[HSE06 on r²SCAN geometries] a-InGaZnO4 (low density, 4.75 g/cc), O atom (bonded to 2 Ga and 1 Zn; 3.92 Å from the defect) at interstitial H (charge +1; as a hydroxyl; nearest metals Zn at 2.4 Å, Zn at 2.4 Å, Ga at 2.7 Å, In at 2.9 Å and Zn at 3.4 Å) (remark: such values missed their lab check; a learned potential made the glass): ¹⁷O NMR quadrupolar coupling parameter C_Q = 5.59 MHz